DFT results

When a sheet of Hf2 S6 V1 (R-3, No. 148) (N = 2 layers) is calculated with WC, the magnetization M is 0.11 μ_B/atom.
When Cs4 La4 S1 Se3 Te4 (R3m, No. 160) is calculated with MN15, the theoretical bandgap is 3.26 eV.
When NiTa2S6 (C2/m) is calculated with rVV10, the lowest q = 0 optical phonon frequency ν_opt (minus sign if imaginary) is 61.07 1/cm.
When a Sc-for-Ti substitution (Sc_Ti) (site 1 of 2) in C6 Nb1 Si3 Ti2 (P3m1, No. 156) (substituted fraction x = 1/6) is calculated with HSE06, the substitution energy is 0.32 eV.
We ran r²SCAN on a (110) film of Sr2Au2Bi (about 14 Å thick (on the ordered crystal's own axes), with Ca for the outermost Sr) and found that its density of electronic states g(E) within roughly 0.2 eV on either side of the Fermi level is 0.261 states/eV per atom.
When the (100) surface of V5Al3 (I-4m2) (5.5 Å film) is calculated with HSEsol (remark: doubtful: it includes the strain energy of another functional's geometry), the E_surf is 2.67 J m⁻².
We ran r2SCAN+SOC on the (110) face of Mo9 W1 (P4/mmm, No. 123) (8.9 Å thick film) and found that its theoretical bandgap is 0.00 eV.
We ran PBEsol on CePd2Al7In (Cm) and found that its formation energy from the elements is -0.48 eV/atom.
When La4NiPt5Mn2Si8 (Fmm2) is calculated with N12 (remark: doubtful: it includes the strain energy of another functional's geometry), the ΔE_mix vs. P-4m2 La2Ni3MnSi4 and P-4m2 La2Pt3MnSi4 is -9.207 meV atom⁻¹.
We ran r2SCAN+D3(BJ)-ATM on neutral antisite N on the As sublattice (N_As) in Al1 As1 Ga3 N3 (Cm, No. 8) (32-atom supercell, referenced to the pure elements) and found that its energy of formation is -2.35 eV.
When Ti substituting for Nb in NbRuCu (I4mm) (1 in 9) is calculated with r2SCAN+SOC, the substitution energy is -0.79 eV.
We ran HSEsol on a neutral K vacancy in K2MgSnTe4 (I-42m) (32-atom cell) and found that its theoretical largest spacing between adjacent energy levels near the Fermi level is 1.427 eV and its largest single-site spin moment (m_max) is 0.055 Bohr magnetons.
We ran HSE06 on neutral interstitial Li (Li_i) in Li4 Np1 O5 (I4/m, No. 87) (30-atom supercell) and found that its theoretical occupied-unoccupied gap is 1.338 eV, its net spin magnetic moment per cell is 4 Bohr magnetons and its largest single-site spin moment (m_max) is 2.122 Bohr magnetons.
When a (11-20) film of Al1 W2 (parent-cubic {110} orientation, thickness of about 13 Å, with replacement of the outermost aluminum by germanium) is calculated with PBEsol, the vacuum work function is 4.76 eV.
When Mo1 S2 Se2 Ti1 (Pm, No. 6) is calculated with BEEF-vdW, the density of electronic states g(E) within roughly 0.4 eV on either side of the Fermi level is 0.261 states/eV per atom.
We ran r²SCAN on a neutral N vacancy (site 3 of 4) in Sc7AlN8 (Pmmm) (32-atom cell) and found that its theoretical largest spacing between adjacent energy levels near the Fermi level is 0.323 eV and its theoretical occupied-unoccupied gap is 0.000 eV.
We ran PET-OMAD-S (machine-learned potential) on Ag1 Au1 Hf1 Zr1 (P4mm, No. 99) and found that its formation energy from the elements is -0.37 eV/atom.
When the (110) surface of Ti4TaAl5 (P4/mmm) (4.0 Å film) is calculated with r²SCAN, the density of electronic states g(E) within roughly 0.2 eV on either side of the Fermi level is 1.597 states/eV per atom.
When the (110) face of Ag1 Cu1 Sc1 Y1 (F-43m, No. 216) (9.7 Å thick film) is calculated with HSE06, the vacuum work function is 3.41 eV.
When a vanadium-for-Ir substitution in Ca1 Ir1 O3 (P6_322, No. 182) (substituted fraction x = 1/6) is calculated with PBEsol, the substitution energy is -5.68 eV.
We ran BEEF-vdW on the (0001) face of Co1 Fe6 (R-3m, No. 166) (5.7 Å thick film) and found that its vacuum work function is 4.24 eV.
We ran r²SCAN on a Sn-for-vanadium substitution (Sn_V) in O5 Ta1 V1 (P4/nmm, No. 129) (substituted fraction x = 1/4) and found that its net spin magnetic moment per cell is 0.999 Bohr magnetons and its largest single-site spin moment (m_max) is 0.082 Bohr magnetons.
When the (100) face of B2 Co1 Ir1 Sr1 (I-4m2, No. 119) (5.6 Å thick film) is calculated with HSE06, the theoretical bandgap is 0.00 eV.
We ran r²SCAN on Al1 Ga1 In1 N4 Sc1 (Pm, No. 6) and found that its mean clamped-ion dielectric constant is 5.736 and its n_avg (long-wavelength limit, mean over directions) is 2.395.